Calculated properties

| Formula | Symmetry | Method | Density of states within about 0.4 eV of the Fermi energy [states/eV per atom] |
|---|---|---|---|
| Ti3Si | Pm-3n | LDA | 1.449 |
| Pd3AuBi6Sb2 | R-3, No. 148 | r2SCAN+SOC | 0.407 |